luzonite Ga3AlAs4 in P-43m, Ti on Ga's site, an ordered alloy by G0W0@r2SCAN + r2SCAN relaxation energies (remark: less sure for a partly filled d or f shell; not converged with the cell's size; not checked against measurements) => transition level above valence band (+1/0) 0.87 eV
rhombohedral barium titanium oxide, S substitutional on O (S_O) by DD-RSH-CAM => transition level above valence band (+4/+2) 2.06 eV, transition level below conduction band (+4/+2) 3.13 eV, transition level above valence band (+2/0) 2.17 eV, transition level below conduction band (+2/0) 3.02 eV
cadmium(II) telluride (CdTe), Ru at an interstitial site (Ru_i) by DD-RSH-CAM (remark: a lower state may be missing; spin-orbit coupling matters here, and is left out; less sure for a partly filled d or f shell; this method missed its lab check) => transition level above valence band (+2/+1) 0.43 eV, transition level below conduction band (+2/+1) 1.54 eV, transition level above valence band (+1/0) 1.71 eV, transition level below conduction band (+1/0) 0.25 eV
B interstitial within a freestanding 1T-PtSe2 monolayer by r2SCAN+rVV10 (remark: such values missed their lab check) => transition level above valence band (+1/0) 0.25 eV, transition level below conduction band (+1/0) 1.32 eV, transition level relative to the vacuum level (+1/0) -5.70 eV, transition level above valence band (0/-1) 1.27 eV, transition level below conduction band (0/-1) 0.30 eV, transition level relative to the vacuum level (0/-1) -4.68 eV
Ni atom inserted into amorphous GeSe, mean over cells' lowest sites by r2SCAN+rVV10 on r2SCAN geometries (remark: not checked against measurements; a learned potential made the glass; charge or spin leaves the guest in some cells; inside a band) => transition level above valence band (+3/+2) -0.22 eV
YAG (yttrium aluminium garnet) in Ia-3d, Ce substitutional on Al (Ce_Al), on the 16a site with 6 O neighbours at a mean 1.92 Å by r2SCAN with HSE06 band edges (remark: less sure for a partly filled d or f shell; the host's gap may be too narrow; not checked against measurements) => transition level above valence band (+1/0) 3.98 eV, transition level below conduction band (+1/0) 2.27 eV
ordered In0.25Al0.75As in P-43m, C at an interstitial site (C_i), an ordered alloy by r2SCAN with HSE06 band edges (remark: a lower state may be missing) => transition level above valence band (+1/0) 0.91 eV, transition level below conduction band (+1/0) 1.24 eV, transition level above valence band (0/-1) 1.25 eV, transition level below conduction band (0/-1) 0.90 eV
BN in F-43m, Cu on B's site, net spin 2 μB at charge 0 and 1 μB at charge -1, in a metastable form at charge 0 by DFT (r2SCAN) (remark: this method missed its lab check) => transition level above valence band (0/-1) 1.61 eV, transition level below conduction band (0/-1) 3.38 eV
C on Te's site beside a vacancy of Te across the layer in free-standing monolayer 2H-MoTe2 by r2SCAN+rVV10 + spin-orbit coupling (remark: such values missed their lab check) => transition level above valence band (-1/-2) 1.55 eV, transition level below conduction band (-1/-2) -0.51 eV, transition level relative to the vacuum level (-1/-2) -3.40 eV
diamond cubic Si in Fd-3m, O on Si's site, net spin 0 μB at charge 0 and 1 μB at charge -1 by DFT (r2SCAN) (remark: it has rearranged away from the named sites; this method missed its lab check) => transition level above valence band (0/-1) 0.62 eV, transition level below conduction band (0/-1) 0.15 eV [experiment: Si (Fd-3m): defect level above the valence band = 0.35 eV (for O, acceptor), defect level below the conduction band = 0.16 eV (for O, acceptor (-/0), off-centre substitutional site)]
zinc-blende SiGe in F-43m, B on Si's site next to a vacancy of Si, an ordered alloy, net spin 2 μB at charge -1 and 1 μB at charge -2 by DFT (r2SCAN) (remark: the spin is unsure; the pair isn't bound at some charges; this method missed its lab check) => transition level above valence band (-1/-2) 0.59 eV, transition level below conduction band (-1/-2) 0.19 eV
ordered GeSe0.75S0.25 in P-1, Au at an interstitial site (Au_i), an ordered alloy by DD-RSH-CAM + a hydrogenic model with r2SCAN's band mass (remark: a lower state may be missing; spin-orbit coupling matters here, and is left out; less sure for a partly filled d or f shell; this method missed its lab check) => transition level above valence band (+1/0) 1.40 eV, transition level below conduction band (+1/0) 0.01 eV
Cl adatom on freestanding monolayer 2H-MoS2 under 4% biaxial tensile strain by dielectric-dependent range-separated hybrid r2SCAN (remark: such values missed their lab check) => transition level above valence band (+1/0) 0.56 eV, transition level below conduction band (+1/0) 1.19 eV, transition level relative to the vacuum level (+1/0) -5.80 eV, transition level above valence band (0/-1) 1.36 eV, transition level below conduction band (0/-1) 0.39 eV, transition level relative to the vacuum level (0/-1) -5.00 eV
Co atom inserted into amorphous Ta2O5, mean over cells' lowest sites by PBEsol on r2SCAN geometries (remark: not checked against measurements; a learned potential made the glass) => transition level above valence band (+3/+2) 1.10 eV, transition level above valence band (+2/+1) 2.19 eV
4H-carborundum in P63mc, Al substitutional on C (Al_C), on the quasi-cubic site of C, net spin 1 μB at charge +2 and 2 μB at charge +1, in a metastable form at charge +1 by DD-r2SCAN (remark: the same atoms are lower as another defect; the spin is unsure) => transition level above valence band (+2/+1) 1.12 eV, transition level below conduction band (+2/+1) 2.38 eV
gallium mononitride (GaN), complex formed by a Sc substitutional on Ga and F at an interstitial site (Sc_Ga–F_i), net spin 1 μB at charge 0 and 0 μB at charge -1 by DFT (r2SCAN) (remark: one charge is never the lowest (negative U); this method missed its lab check) => transition level above valence band (0/-1) 0.02 eV, transition level below conduction band (0/-1) 2.35 eV